Calculated properties

Task: estimate the r2SCAN + SOC result for p-type conduction in MgZnS₂ (Cm, No. 8).
Answer: Seebeck coefficient α for a doping density of 1e+18/cm³ at 900 K 781 μV K⁻¹, Seebeck coefficient α for a doping density of 1e+19/cm³ at 900 K 583 μV K⁻¹, Seebeck coefficient α for a doping density of 1e+20/cm³ at 900 K 386 μV K⁻¹ and Seebeck coefficient α for a doping density of 1e+21/cm³ at 900 K 194 μV K⁻¹